First-principles data

PdAg (C2/m, No. 12) | DFT-r2SCAN | bulk modulus: 140 GPa
MnZn7 (Fm-3m, No. 225) | DFT-r2SCAN | bulk modulus: 91 GPa
Y2CoAgC (P4/mmm, No. 123) | DFT-r2SCAN | bulk modulus: 105 GPa
IrAsSe (P213, No. 198) | DFT-r2SCAN | bulk modulus: 168 GPa
ScRhIn5 (P4/mmm, No. 123) | DFT-r2SCAN | bulk modulus: 83 GPa
V4MoCr5 (P4/mmm) | DFT-r2SCAN | bulk modulus: 148 GPa
Zr6CuZn5 (Immm, No. 71) | DFT-r2SCAN | bulk modulus: 115 GPa
La4N2Se3 (C2/c, No. 15) | r2SCAN+rVV10 | bulk modulus: 68 GPa
SrPtSb2 (P21/m, No. 11) | r2SCAN+rVV10 | bulk modulus: 71 GPa
Li4PbMnO6 (C2, No. 5) | r2SCAN+U | bulk modulus: 94 GPa
YBiIrO6 (P-31c, No. 163) | DFT-r2SCAN | bulk modulus: 118 GPa
Ca5CuIn4 (P4/mmm) | DFT-r2SCAN | bulk modulus: 38 GPa
LuCoSn (Pnma) | DFT-r2SCAN | bulk modulus: 81 GPa
Ag2CrV2S6 (C2/m, No. 12) | DFT-r2SCAN | bulk modulus: 60 GPa
La4RhAg2In (R-3m, No. 166) | DFT-r2SCAN | bulk modulus: 60 GPa
Ag2AuS2 (I4/mmm) | r2SCAN+rVV10 | bulk modulus: 63 GPa
SmCo2Si2 (I4/mmm, No. 139) | DFT-r2SCAN | bulk modulus: 150 GPa
BaSr2LaRh (P4/mmm, No. 123) | DFT-r2SCAN | bulk modulus: 23 GPa
Ca5MgZn4 (P4/mmm, No. 123) | DFT-r2SCAN | bulk modulus: 34 GPa
V2Co4Ni3 (C2/m, No. 12) | DFT-r2SCAN | bulk modulus: 199 GPa
Ca3Cu8Sn4 (P63mc, No. 186) | DFT-r2SCAN | bulk modulus: 79 GPa
Pd7In (Fm-3m, No. 225) | DFT-r2SCAN | bulk modulus: 174 GPa
Cu2ZrTe2Se (C2/m) | DFT-r2SCAN | bulk modulus: 46 GPa
CrNi2Pd (P4/mmm, No. 123) | DFT-r2SCAN | bulk modulus: 175 GPa